Relaxed structures from a DFT study of S on O's site next to Sn on Si's site in SiO2 (P3221)

They can include metastable forms and reference structures, such as a clean host or a free molecule. Learned potentials proposed many of the starting structures, and made any amorphous part.

A periodic cell (O95SSi47Sn, charge +1, net moment 1 μB), relaxed in HSE06:
144
Lattice="-12.4556 4.3147 0 -2.4911 -12.9442 0 7.4733 4.3147 10.9336" pbc="T T T"
Si -11.163 -1.993 0.094
Si -6.103 -2.04 0.071
Si -1.221 -2.04 0.084
O -2.253 -6.324 0.541
O -4.753 -10.431 0.643
O -12.224 2.742 0.615
O -12.259 -6.085 0.68
O -7.292 -6.129 0.709
O -7.196 2.545 0.713
O -4.656 -1.821 0.762
O -9.729 -1.74 0.784
O -9.782 -6.931 1.032
O -9.71 1.931 1.031
O -2.286 -11.174 1.095
O -4.781 -6.84 1.073
O -4.737 1.768 1.05
O -12.222 -2.445 1.239
O -7.195 -2.413 1.201
O -2.129 -2.57 1.336
Si -11.15 2.165 1.674
Si -3.723 -10.929 1.781
Si -1.294 -6.768 1.752
Si -11.183 -6.615 1.755
Si -6.192 -6.572 1.802
Si -6.131 2.042 1.814
Si -3.625 -2.262 1.927
Si -8.641 -2.209 1.874
O -11.69 0.706 2.123
O -1.717 -8.178 2.397
O -11.728 -7.954 2.463
O -6.636 -7.934 2.533
O -9.103 -3.604 2.541
O -1.742 0.649 2.468
O -6.637 0.682 2.534
O -4.105 -3.651 2.578
O -10.964 -5.467 2.867
O -6.046 -5.395 2.897
O -5.965 3.172 2.95
O -3.637 -9.825 2.954
O -1.479 -5.704 2.969
O 1.419 -1.177 2.959
O -8.557 -1.069 3.024
O -3.547 -1.111 3.055
Sn -0.484 -4.175 3.445
Si -2.651 -8.735 3.602
Si -7.571 -8.624 3.648
Si -10.045 -4.377 3.586
Si -10.109 4.289 3.621
Si -5.09 -4.344 3.651
Si -7.549 0.014 3.685
Si -2.65 0.082 3.675
O -3.532 -7.574 4.284
O -8.556 -7.526 4.299
O -11.064 -3.289 4.27
O -3.602 1.216 4.307
O -5.993 -3.212 4.355
O 1.388 1.036 4.356
O -8.464 1.126 4.415
O -1.511 -2.953 4.453
O -1.718 -9.389 4.742
O -9.107 3.648 4.71
O -4.197 -5.079 4.769
O -9.159 -5.027 4.76
O -6.655 -0.718 4.807
O -4.169 3.703 4.827
O -1.694 -0.43 4.884
S 1.376 -4.589 4.992
Si -3.701 -6.456 5.432
Si -8.671 -6.407 5.45
Si -6.083 -2.065 5.481
Si 1.261 2.201 5.464
Si -8.61 2.332 5.484
Si -3.687 2.317 5.491
Si 1.433 -6.696 5.572
Si -1.262 -1.814 5.578
O -2.277 -6.168 6.148
O 0.274 -1.767 6.076
O -4.645 -1.725 6.121
O 2.698 2.493 6.133
O -7.251 -6.152 6.165
O -2.256 2.543 6.197
O -7.205 2.615 6.203
O -9.6 -2.357 6.253
O -4.765 -6.942 6.542
O 0.203 -6.869 6.544
O 2.757 -2.403 6.604
O 0.212 1.749 6.605
O -4.741 1.831 6.615
O -7.262 6.07 6.55
O -7.044 -2.606 6.668
O -2.171 -2.214 6.838
Si -6.162 -6.596 7.274
Si -1.221 -6.593 7.283
Si 1.304 -2.174 7.265
Si -1.205 2.05 7.318
Si -6.16 2.104 7.326
Si 3.782 2.078 7.252
Si -8.462 -2.469 7.399
Si -3.691 -2.118 7.362
O 0.823 -3.574 7.921
O -1.638 -7.954 8.008
O -4.151 -3.531 7.964
O -6.685 0.735 7.994
O -1.749 0.714 8.036
O 3.285 0.77 8.042
O -4.182 5.044 8.064
O 3.945 -5.452 8.291
O -5.959 -5.398 8.331
O -1.027 -5.388 8.326
O -8.842 -3.759 8.274
O 3.956 3.322 8.264
O 1.379 -1.023 8.384
O -1.008 3.19 8.445
O -3.723 -0.985 8.508
O -6.03 3.234 8.469
Si -5.053 -4.29 9.061
Si -0.108 -4.277 9.053
Si -7.628 -0.025 9.058
Si 2.364 0.022 9.129
Si -0.061 4.287 9.14
Si 2.375 -8.64 9.151
Si -2.681 0.052 9.177
Si -5.11 4.346 9.179
O 1.439 -7.442 9.684
O 3.786 -3.311 9.732
O -1.05 -3.173 9.736
O -6.024 -3.247 9.815
O -0.984 5.406 9.833
O 1.454 1.075 9.933
O -3.567 1.165 9.922
O -6.061 5.436 9.903
O -4.045 -4.978 10.116
O 0.803 -4.97 10.187
O 3.327 -0.754 10.161
O -6.714 -0.727 10.184
O 0.915 3.619 10.24
O -1.733 -0.69 10.25
O -4.175 3.672 10.306
O 5.499 3.547 10.412
Si 3.741 -2.148 10.846
Si 1.294 -6.349 10.867
Si -6.203 -2.073 10.909
Si -1.224 -2.072 10.901
Si -1.114 6.623 10.879

A periodic cell (O95SSi47Sn), relaxed in HSE06:
144
Lattice="-12.4556 4.3147 0 -2.4911 -12.9442 0 7.4733 4.3147 10.9336" pbc="T T T"
Si -11.169 -2.002 0.071
Si -6.127 -2.034 0.071
Si -1.246 -2.041 0.083
O -2.263 -6.292 0.563
O -12.264 2.776 0.623
O -4.763 -10.431 0.662
O -7.314 -6.155 0.711
O -12.274 -6.064 0.674
O -7.229 2.504 0.729
O -4.703 -1.788 0.788
O -9.737 -1.738 0.761
O -9.81 -6.936 1.039
O -4.747 1.759 1.039
O -2.294 -11.169 1.084
O -4.79 -6.831 1.062
O -9.765 1.96 1.066
O -12.231 -2.463 1.203
O -7.228 -2.479 1.161
O -2.194 -2.586 1.278
Si -11.224 2.152 1.698
Si -3.723 -10.93 1.79
Si -1.287 -6.73 1.769
Si -11.214 -6.615 1.757
Si -6.201 -6.585 1.796
Si -6.137 2.02 1.812
Si -3.647 -2.269 1.92
Si -8.658 -2.224 1.854
O -11.805 0.715 2.091
O -1.721 -8.159 2.384
O -11.782 -7.96 2.435
O -6.625 -7.96 2.517
O -9.155 -3.607 2.516
O -1.736 0.649 2.481
O -6.597 0.654 2.537
O -4.161 -3.65 2.562
O -10.984 -5.491 2.884
O -6.063 -5.422 2.907
O -5.967 3.161 2.938
O -3.622 -9.823 2.959
O -1.427 -5.679 2.981
O 1.369 -1.183 2.983
O -8.513 -1.081 2.982
O -3.543 -1.124 3.055
Si -2.633 -8.725 3.596
Si -7.563 -8.643 3.635
Si -10.074 -4.376 3.589
Sn -0.282 -4.295 3.625
Si -10.139 4.279 3.613
Si -5.11 -4.356 3.65
Si -7.54 0.001 3.675
Si -2.644 0.06 3.682
O -3.52 -7.574 4.289
O -8.537 -7.54 4.288
O -11.091 -3.332 4.294
O -3.603 1.198 4.307
O -6.022 -3.241 4.369
O -1.422 -2.935 4.355
O 1.377 1.036 4.361
O -8.415 1.151 4.383
O -1.697 -9.384 4.73
O -9.123 -5.036 4.71
O -9.107 3.653 4.682
O -4.197 -5.082 4.761
O -6.661 -0.734 4.811
O -4.157 3.686 4.811
O -1.705 -0.445 4.899
S 1.428 -4.657 5.132
Si -8.644 -6.4 5.42
Si -3.676 -6.447 5.431
Si -6.098 -2.082 5.485
Si -1.241 -1.857 5.532
Si 1.273 2.208 5.461
Si -8.601 2.338 5.458
Si -3.683 2.301 5.485
Si 1.396 -6.693 5.586
O -2.256 -6.157 6.145
O -7.221 -6.15 6.135
O -4.65 -1.755 6.11
O 0.273 -1.754 6.089
O 2.715 2.476 6.125
O -2.254 2.527 6.193
O -7.196 2.638 6.18
O -9.639 -2.502 6.301
O -4.741 -6.937 6.544
O -7.23 6.091 6.527
O 0.178 -7.063 6.553
O 2.779 -2.379 6.593
O -4.741 1.834 6.612
O 0.225 1.78 6.611
O -7.052 -2.598 6.683
O -2.17 -2.286 6.78
Si 3.822 2.113 7.237
Si -6.148 -6.596 7.258
Si -1.191 -6.611 7.272
Si -3.672 -2.151 7.332
Si 1.325 -2.145 7.255
Si -1.2 2.048 7.318
Si -6.166 2.12 7.31
Si -8.479 -2.47 7.405
O -4.144 -3.549 7.964
O 0.877 -3.474 8.044
O -1.724 0.703 8.033
O -6.691 0.754 7.982
O -4.178 5.04 8.036
O -1.715 -7.903 8.06
O 3.369 0.822 8.076
O 3.914 -5.409 8.239
O 4 3.386 8.207
O -5.958 -5.405 8.325
O -0.939 -5.376 8.272
O 1.419 -0.934 8.315
O -8.768 -3.72 8.373
O -6.04 3.252 8.45
O -3.69 -1.005 8.468
O -1.035 3.186 8.451
Si -7.643 -0.015 9.032
Si -5.048 -4.303 9.062
Si -0.088 -4.259 9.062
Si 2.4 0.062 9.111
Si 2.395 -8.61 9.154
Si -2.669 0.036 9.16
Si -0.117 4.295 9.168
Si -5.107 4.355 9.161
O 1.444 -7.419 9.678
O 3.8 -3.297 9.739
O -6.009 -3.26 9.822
O -1.098 -3.216 9.756
O -3.561 1.148 9.9
O 1.481 1.115 9.903
O -1.073 5.368 9.886
O -6.041 5.457 9.881
O -4.045 -4.999 10.116
O -6.73 -0.75 10.141
O 0.796 -4.956 10.22
O -1.735 -0.712 10.242
O 3.323 -0.743 10.157
O 0.867 3.63 10.263
O -4.172 3.658 10.269
O 5.456 3.539 10.415
Si 3.746 -2.13 10.85
Si 1.291 -6.341 10.872
Si -6.211 -2.075 10.896
Si -1.249 -2.097 10.904
Si -1.163 6.605 10.913

A periodic cell (O95SSi47Sn, charge -1, net moment 1 μB), relaxed in HSE06:
144
Lattice="-12.4556 4.3147 0 -2.4911 -12.9442 0 7.4733 4.3147 10.9336" pbc="T T T"
Si -13.595 -6.399 0
Si -3.671 -6.428 0.033
Si -8.703 -6.401 0.059
Si -8.739 2.19 0.15
O -12.169 2.88 0.523
O -4.767 -10.42 0.705
O -12.197 -6.132 0.741
O -7.276 -6.118 0.744
O -9.733 -1.841 0.727
O -4.737 -1.707 0.652
O -7.264 2.454 0.743
O -2.289 -6.113 0.787
O -7.216 -2.496 1.037
O -2.217 -2.337 1.039
O -2.264 -11.13 1.08
O -4.776 -6.891 1.106
O -12.245 -2.479 1.081
O -4.756 1.79 1.104
O -9.755 -6.941 1.16
O -9.786 2.071 1.357
Si -3.675 -10.858 1.807
Si -6.174 -6.568 1.828
Si -8.621 -2.3 1.809
Si -3.649 -2.158 1.757
Si -6.163 2.03 1.847
Si -11.321 2.292 1.76
Si -11.165 -6.608 1.882
Si -1.166 -6.549 1.868
O 0.346 -3.373 2.093
O -4.131 -3.541 2.44
O -9.016 -3.712 2.473
O -11.76 -7.925 2.604
O -6.64 -7.918 2.567
O -1.601 -7.932 2.571
O -6.596 0.669 2.585
O -1.65 0.739 2.559
O -3.526 -9.681 2.899
O -10.974 -5.432 2.944
O -5.987 -5.369 2.883
O -8.446 -1.146 2.922
O -3.542 -1.034 2.911
O -6.022 3.215 2.936
O -1.029 -5.396 2.985
O 1.184 -1.017 3.017
Si -0.149 -4.11 3.445
Si -5.043 -4.259 3.567
Si -10.075 -4.247 3.597
Si -7.607 -8.608 3.653
Si -2.572 -8.623 3.653
Si -7.551 -0.048 3.682
Si -2.612 0.049 3.655
Si 2.239 -0.006 3.706
O -10.992 -3.063 4.075
O 1.177 -4.443 4.244
O -8.564 -7.487 4.297
O -3.504 -7.507 4.342
O -5.986 -3.195 4.317
O -1.148 -3.138 4.284
O -3.562 1.161 4.336
O -8.47 1.076 4.368
O 1.305 1.058 4.464
O -4.091 -4.964 4.653
O -1.7 -9.369 4.78
O -9.21 -4.959 4.78
O -6.62 -0.724 4.816
O -1.727 -0.645 4.811
O -9.257 3.547 4.751
O -4.199 3.663 4.8
Si -8.709 -6.337 5.426
Si -3.675 -6.318 5.416
Sn 1.193 -6.01 5.516
Si -6.098 -2.089 5.489
Si -1.201 -2.033 5.452
Si -8.7 2.218 5.471
Si 1.247 2.242 5.55
Si -3.719 2.284 5.483
O -9.347 -1.626 6.036
O -7.287 -6.084 6.132
O -4.643 -1.823 6.134
O 0.242 -1.787 6.131
O -2.303 -6.013 6.193
O 2.709 2.358 6.199
O -2.309 2.504 6.23
O -7.301 2.566 6.202
O -4.807 -6.77 6.468
O -7.239 6.059 6.545
O 2.707 -2.575 6.6
O -2.193 -2.52 6.631
O -4.808 1.81 6.569
O -7.048 -2.604 6.689
O 0.188 1.894 6.719
S 0.119 -7.763 6.964
Si -6.203 -6.545 7.225
Si -8.538 -2.252 7.243
Si -3.639 -2.299 7.302
Si 1.277 -2.269 7.271
Si 3.817 1.966 7.297
Si -6.215 2.101 7.299
Si -1.275 2.025 7.374
Si -1.483 -6.599 7.465
O 3.235 -7.906 7.851
O -4.15 5.023 7.946
O -4.127 -3.673 7.985
O 0.765 -3.613 7.995
O -1.707 0.602 7.999
O 3.387 0.587 8.007
O -6.673 0.732 8.008
O -2.482 -7.606 8.226
O -6.066 -5.402 8.351
O -1.159 -5.355 8.44
O -3.573 -1.164 8.45
O 1.422 -1.11 8.387
O 3.982 3.095 8.433
O -6.043 3.265 8.406
O 4.036 -5.511 8.476
O -1.276 3.095 8.583
Si 2.345 -8.598 9
Si -5.067 -4.382 9.091
Si -0.157 -4.31 9.12
Si -2.644 -0.05 9.146
Si 2.402 -0.054 9.107
Si -7.53 -0.039 9.134
Si -5.061 4.345 9.096
Si -0.428 4.256 9.308
O 1.434 -7.55 9.818
O -3.565 1.084 9.816
O 1.507 1.087 9.798
O -5.941 5.473 9.836
O -5.94 -3.276 9.865
O 3.976 -3.293 9.887
O -1.066 -3.204 9.85
O -4.129 -5.206 10.117
O 0.826 3.603 10.09
O 5.849 3.72 10.08
O 0.8 -5.027 10.204
O 3.305 -0.774 10.228
O -6.527 -0.71 10.204
O -4.115 3.613 10.173
O -1.739 -0.722 10.3
O -1.345 5.074 10.346
Si 6.337 2.408 10.844
Si 1.294 -6.386 10.915
Si -3.672 2.257 10.923
Si 1.331 2.281 10.868

A periodic cell (O95SSi47Sn, charge +1, net moment 1 μB), relaxed in DD-r2SCAN (41.7% exact exchange):
144
Lattice="-12.2604 4.2471 0 -2.4521 -12.7414 0 7.3562 4.2471 10.7833" pbc="T T T"
Si -5.984 -1.984 0.078
Si -1.163 -1.978 0.093
Si -10.967 -1.945 0.101
O -2.164 -6.254 0.479
O -4.614 -10.277 0.607
O -12.003 -5.998 0.639
O -11.962 2.709 0.578
O -7.107 -6.033 0.667
O -4.526 -1.795 0.728
O -9.523 -1.718 0.747
O -7.016 2.51 0.673
O -2.186 -11.004 1.131
O -9.56 -6.818 1.084
O -4.64 -6.762 1.108
O -4.599 1.744 1.093
O -9.487 1.881 1.072
O -7.028 -2.394 1.222
O -11.988 -2.404 1.262
O -2.026 -2.515 1.371
Si -1.259 -6.687 1.719
Si -10.984 -6.536 1.746
Si -10.939 2.109 1.655
Si -3.633 -10.778 1.769
Si -6.062 -6.495 1.787
Si -6.009 1.993 1.805
Si -8.48 -2.204 1.856
Si -3.54 -2.227 1.914
O -11.523 0.672 2.057
O -1.69 -8.081 2.358
O -11.556 -7.873 2.405
O -1.71 0.606 2.429
O -6.55 -7.844 2.483
O -8.973 -3.593 2.48
O -4.016 -3.616 2.535
O -6.541 0.636 2.479
O -1.506 -5.622 2.904
O -10.821 -5.42 2.883
O -5.94 -5.343 2.893
O -3.588 -9.701 2.952
O 1.384 -1.2 2.955
O -8.428 -1.094 3.019
O -3.51 -1.097 3.046
O -5.895 3.091 2.961
Sn -0.575 -4.061 3.323
Si -2.621 -8.595 3.568
Si -7.478 -8.483 3.617
Si -9.91 -4.309 3.551
Si -5.006 -4.271 3.613
Si -7.446 0.013 3.644
Si -2.625 0.099 3.642
Si -9.972 4.221 3.581
O -8.447 -7.367 4.226
O -3.499 -7.424 4.205
O -10.905 -3.199 4.195
O -3.562 1.252 4.225
O -5.902 -3.123 4.265
O -8.351 1.142 4.327
O 1.339 1.057 4.266
O -1.513 -2.838 4.374
O -1.702 -9.201 4.728
O -9.036 -4.908 4.745
O -8.988 3.631 4.695
O -4.125 -4.959 4.753
O -6.561 -0.669 4.788
O -4.125 3.693 4.814
S 1.269 -4.467 4.891
O -1.697 -0.367 4.873
Si -8.517 -6.279 5.394
Si -3.613 -6.337 5.371
Si -5.972 -2.015 5.415
Si 1.256 2.183 5.401
Si -8.469 2.311 5.421
Si -3.616 2.311 5.433
Si 1.429 -6.548 5.486
Si -1.237 -1.749 5.521
O -2.17 -6.081 6.031
O -7.08 -6.046 6.05
O -4.531 -1.699 6.027
O 0.295 -1.715 5.988
O 2.706 2.442 6.026
O -9.391 -2.239 6.101
O -2.178 2.518 6.1
O -7.054 2.569 6.101
O -4.63 -6.827 6.505
O 0.275 -6.77 6.521
O -7.09 5.986 6.526
O -6.893 -2.581 6.605
O 2.741 -2.369 6.555
O 0.253 1.718 6.559
O -4.623 1.799 6.569
O -2.101 -2.194 6.783
Si -6.047 -6.513 7.184
Si -1.17 -6.526 7.194
Si 1.285 -2.163 7.181
Si -6.053 2.043 7.238
Si -1.173 1.998 7.234
Si 3.733 2 7.171
Si -8.325 -2.457 7.284
Si -3.619 -2.117 7.275
O 0.776 -3.564 7.782
O -4.096 -3.529 7.83
O -1.621 -7.891 7.863
O -6.596 0.672 7.856
O -1.743 0.662 7.903
O 3.218 0.668 7.878
O -4.144 4.921 7.915
O -8.778 -3.768 8.067
O 3.881 -5.44 8.248
O -5.889 -5.358 8.278
O -1.035 -5.361 8.273
O 1.325 -1.063 8.334
O 3.836 3.178 8.25
O -3.678 -1.022 8.437
O -5.964 3.14 8.399
O -1.01 3.097 8.39
Si -0.127 -4.224 8.942
Si -7.527 -0.036 8.947
Si 2.304 -8.525 9.034
Si -4.999 -4.222 8.953
Si 2.305 0.008 9.013
Si -0.075 4.221 9.027
Si -2.656 0.04 9.064
Si -5.051 4.271 9.059
O 1.4 -7.312 9.542
O 3.695 -3.232 9.559
O -5.96 -3.144 9.641
O -1.053 -3.108 9.596
O -0.976 5.379 9.654
O 1.429 1.115 9.75
O -3.533 1.169 9.767
O -5.98 5.379 9.758
O -4.012 -4.847 10.049
O 0.792 -4.865 10.084
O -6.62 -0.663 10.108
O 3.252 -0.71 10.082
O -1.71 -0.652 10.153
O -4.113 3.645 10.191
O 0.883 3.615 10.16
O 5.436 3.54 10.306
Si 1.303 -6.237 10.731
Si 3.699 -2.111 10.699
Si -1.068 6.546 10.741
Si -6.081 -2.014 10.771
Si -1.175 -2.025 10.768

A periodic cell (O95SSi47Sn), relaxed in DD-r2SCAN (41.7% exact exchange):
144
Lattice="-12.2604 4.2471 0 -2.4521 -12.7414 0 7.3562 4.2471 10.7833" pbc="T T T"
Si -6.014 -1.965 0.073
Si -1.192 -1.972 0.086
Si -10.973 -1.942 0.077
O -2.177 -6.204 0.505
O -4.632 -10.275 0.63
O -12.02 -5.981 0.63
O -12.003 2.738 0.589
O -7.129 -6.051 0.673
O -9.535 -1.702 0.731
O -7.063 2.47 0.691
O -4.582 -1.744 0.751
O -2.199 -11 1.114
O -9.588 -6.816 1.092
O -4.651 -6.748 1.098
O -4.619 1.725 1.074
O -9.552 1.88 1.093
O -7.065 -2.455 1.175
O -11.997 -2.416 1.223
O -2.108 -2.52 1.289
Si -1.254 -6.645 1.735
Si -11.016 -6.536 1.746
Si -11.017 2.085 1.677
Si -3.637 -10.784 1.776
Si -6.072 -6.508 1.785
Si -8.5 -2.218 1.836
Si -6.023 1.966 1.799
Si -3.569 -2.234 1.898
O -11.647 0.674 2.031
O -1.699 -8.063 2.33
O -11.603 -7.881 2.376
O -9.029 -3.6 2.443
O -1.707 0.601 2.438
O -6.542 -7.874 2.462
O -4.092 -3.615 2.498
O -6.513 0.603 2.481
O -1.447 -5.609 2.935
O -10.85 -5.441 2.896
O -5.958 -5.378 2.913
O -5.894 3.073 2.947
O -3.571 -9.704 2.956
O 1.348 -1.214 2.973
O -8.382 -1.119 2.993
O -3.51 -1.12 3.049
Si -9.939 -4.31 3.546
Si -2.6 -8.588 3.553
Si -7.467 -8.508 3.601
Si -5.021 -4.286 3.609
Sn -0.331 -4.219 3.557
Si -7.435 -0.008 3.642
Si -2.618 0.067 3.645
Si -9.995 4.204 3.569
O -8.425 -7.39 4.216
O -3.482 -7.429 4.207
O -10.928 -3.234 4.212
O -3.558 1.223 4.227
O -5.924 -3.159 4.291
O -1.414 -2.838 4.282
O 1.334 1.049 4.268
O -8.297 1.157 4.309
O -1.669 -9.198 4.702
O -4.104 -4.96 4.732
O -9 -4.922 4.685
O -8.977 3.632 4.662
O -6.554 -0.688 4.793
O -4.107 3.67 4.792
O -1.699 -0.395 4.879
S 1.365 -4.524 5.058
Si -8.483 -6.274 5.36
Si -3.576 -6.327 5.362
Si -5.967 -2.032 5.423
Si 1.278 2.19 5.389
Si -8.45 2.319 5.399
Si -3.604 2.291 5.424
Si 1.418 -6.545 5.497
Si -1.205 -1.799 5.472
O -2.132 -6.08 6.017
O -7.042 -6.041 6.013
O -4.513 -1.728 6.01
O 0.308 -1.701 5.993
O 2.733 2.426 6.005
O -9.39 -2.386 6.121
O -2.165 2.5 6.087
O -7.032 2.595 6.075
O 0.282 -6.94 6.534
O -4.596 -6.81 6.5
O -7.05 6.014 6.506
O -6.869 -2.564 6.639
O 2.776 -2.331 6.555
O -4.613 1.804 6.569
O 0.276 1.754 6.561
O -2.082 -2.262 6.728
Si -6.022 -6.505 7.162
Si -1.125 -6.54 7.18
Si -3.584 -2.145 7.247
Si 1.311 -2.13 7.173
Si -1.158 2.001 7.228
Si 3.777 2.036 7.152
Si -6.048 2.066 7.222
Si -8.317 -2.455 7.292
O -4.076 -3.539 7.838
O -6.595 0.701 7.847
O -1.673 -7.847 7.899
O 0.84 -3.464 7.909
O -1.705 0.66 7.901
O 3.3 0.714 7.901
O -4.126 4.926 7.883
O 3.856 -5.39 8.198
O -0.953 -5.342 8.221
O -8.694 -3.737 8.157
O 3.873 3.242 8.195
O -5.881 -5.354 8.262
O 1.355 -0.97 8.274
O -3.634 -1.031 8.395
O -1.033 3.106 8.382
O -5.963 3.169 8.376
Si -7.539 -0.013 8.923
Si 2.325 -8.49 9.033
Si -4.995 -4.223 8.952
Si -0.109 -4.2 8.957
Si -2.637 0.037 9.047
Si 2.337 0.059 8.994
Si -0.126 4.242 9.041
Si -5.041 4.295 9.035
O 1.408 -7.277 9.526
O 3.711 -3.2 9.562
O -5.955 -3.14 9.631
O -1.1 -3.136 9.616
O -3.519 1.167 9.742
O 1.455 1.177 9.708
O -5.957 5.418 9.717
O -1.056 5.37 9.674
O -4.032 -4.852 10.066
O 0.774 -4.849 10.127
O -6.638 -0.669 10.074
O 3.238 -0.685 10.086
O -1.711 -0.661 10.15
O -4.108 3.646 10.155
O 0.821 3.638 10.185
O 5.403 3.553 10.312
Si 1.293 -6.23 10.736
Si 3.7 -2.079 10.705
Si -6.094 -2.009 10.755
Si -1.199 -2.039 10.774
Si -1.127 6.532 10.771

A periodic cell (O95SSi47Sn, charge -1, net moment 1 μB), relaxed in DD-r2SCAN (41.7% exact exchange):
144
Lattice="-12.2604 4.2471 0 -2.4521 -12.7414 0 7.3562 4.2471 10.7833" pbc="T T T"
Si -13.378 -6.286 0
Si -3.601 -6.313 0.046
Si -8.555 -6.295 0.062
Si -8.595 2.186 0.143
O -11.932 2.825 0.496
O -4.621 -1.688 0.612
O -4.639 -10.259 0.664
O -11.956 -6.061 0.678
O -7.106 -6.043 0.682
O -2.197 -6.031 0.743
O -9.521 -1.829 0.667
O -7.107 2.399 0.685
O -2.177 -10.975 1.118
O -11.993 -2.457 1.103
O -7.05 -2.495 1.078
O -2.142 -2.312 1.077
O -4.632 1.759 1.143
O -9.551 -6.818 1.206
O -4.644 -6.805 1.15
O -9.586 2.029 1.378
Si -3.586 -2.154 1.742
Si -11.123 2.227 1.736
Si -3.602 -10.719 1.792
Si -6.065 -6.505 1.805
Si -1.119 -6.478 1.848
Si -8.474 -2.307 1.787
Si -6.061 1.968 1.822
Si -10.986 -6.525 1.862
O 0.348 -3.368 2.021
O -8.913 -3.708 2.413
O -4.096 -3.534 2.38
O -6.573 -7.851 2.492
O -1.585 -7.852 2.517
O -11.598 -7.84 2.543
O -6.525 0.606 2.508
O -1.654 0.678 2.493
O -3.49 -9.577 2.905
O -10.869 -5.368 2.94
O -5.927 -5.338 2.885
O -8.343 -1.182 2.917
O -3.524 -1.064 2.913
O -5.977 3.12 2.934
O -1.012 -5.346 2.973
O 1.139 -1.047 3.002
Si -0.153 -4.045 3.384
Si -9.967 -4.18 3.55
Si -5.004 -4.201 3.522
Si -7.531 -8.482 3.603
Si -2.553 -8.494 3.614
Si -7.466 -0.059 3.63
Si -2.605 0.039 3.612
Si 2.171 -0.012 3.659
O -10.844 -2.963 3.982
O -3.474 -7.353 4.245
O -8.464 -7.336 4.204
O 1.163 -4.33 4.195
O -5.938 -3.115 4.222
O -1.142 -3.056 4.187
O -8.368 1.085 4.273
O -3.536 1.172 4.251
O 1.245 1.076 4.363
O -4.062 -4.847 4.637
O -9.149 3.52 4.735
O -1.7 -9.186 4.772
O -9.123 -4.854 4.753
O -6.541 -0.677 4.782
O -1.725 -0.608 4.781
O -4.171 3.635 4.768
Si -3.617 -6.204 5.348
Si -8.577 -6.22 5.353
Sn 1.174 -5.886 5.44
Si -6.006 -2.042 5.411
Si -1.177 -1.992 5.377
Si -8.568 2.189 5.401
Si -3.658 2.265 5.413
Si 1.232 2.213 5.484
O -7.142 -5.976 6.007
O -4.543 -1.802 6.013
O 0.265 -1.758 6.031
O -9.195 -1.62 5.957
O -2.234 -5.931 6.089
O 2.701 2.281 6.092
O -7.159 2.513 6.092
O -2.236 2.467 6.115
O -4.706 -6.677 6.416
O 2.687 -2.559 6.544
O -4.696 1.777 6.523
O -7.08 5.945 6.497
O -6.915 -2.568 6.621
O -2.133 -2.508 6.557
O 0.217 1.842 6.668
S 0.175 -7.663 6.85
Si -6.116 -6.472 7.122
Si -8.404 -2.253 7.158
Si -3.583 -2.304 7.19
Si 1.254 -2.265 7.183
Si 3.77 1.89 7.211
Si -6.118 2.033 7.206
Si -1.447 -6.547 7.35
Si -1.255 1.956 7.273
O -9.074 -3.594 7.736
O -4.105 -3.675 7.821
O -1.715 0.534 7.844
O -4.137 4.892 7.787
O 0.707 -3.602 7.862
O 3.323 0.513 7.885
O -6.593 0.66 7.863
O -2.438 -7.596 8.029
O -6.009 -5.378 8.284
O 1.376 -1.146 8.323
O -5.991 3.158 8.34
O 3.939 -5.47 8.399
O -1.165 -5.354 8.38
O -3.545 -1.211 8.363
O 3.907 2.991 8.363
O -1.291 2.977 8.508
Si 2.284 -8.481 8.891
Si -5.032 -4.314 8.962
Si -0.194 -4.266 9.007
Si -2.63 -0.076 9.014
Si 2.337 -0.066 9
Si -7.45 -0.045 9.015
Si -5.016 4.261 8.972
Si -0.462 4.169 9.175
O -3.536 1.074 9.646
O 1.451 1.104 9.622
O 1.384 -7.41 9.665
O -5.9 -3.178 9.669
O -1.103 -3.152 9.698
O 3.876 -3.195 9.706
O -5.872 5.408 9.678
O -4.093 -5.049 10.031
O 0.762 3.574 10.02
O 5.73 3.691 10.002
O 0.768 -4.919 10.109
O -6.471 -0.658 10.121
O -4.061 3.574 10.052
O -1.378 5.058 10.126
O -1.724 -0.693 10.18
O 3.216 -0.722 10.161
Si 1.315 2.251 10.73
Si 6.249 2.377 10.711
Si 1.289 -6.274 10.777
Si -3.593 2.223 10.763
